{"formula": "intermetallic Ca4Rh", "sg": "I4_1/amd, No. 141", "xc": "DFT-r2SCAN", "R at λ = 450 nm [%]": 48, "R at λ = 550 nm [%]": 50, "R at λ = 633 nm [%]": 59, "R at λ = 650 nm [%]": 61}
{"formula": "yttrium manganese nitride Y3Mn2N6", "sg": "I4/mmm, No. 139", "xc": "DFT-r2SCAN", "R at λ = 450 nm [%]": 39, "R at λ = 550 nm [%]": 36, "R at λ = 633 nm [%]": 29, "R at λ = 650 nm [%]": 29}